DFT results

GaN(0001) 2×2 (N adatoms, H-covered), neutral Sb atom on N's site, surface cell area 1.05 nm² | HSE06-D3(BJ)//r2SCAN+rVV10 (remark: r2SCAN+rVV10 missed its lab check; includes a rearrangement of the surface) | segregation energy from the sixth atomic layer to an adatom's place (negative if favourable) -5.50 eV | segregation energy from the sixth atomic layer to the second atomic layer (negative if favourable) -6.28 eV | segregation energy from the sixth atomic layer to the fourth atomic layer (negative if favourable) -0.55 eV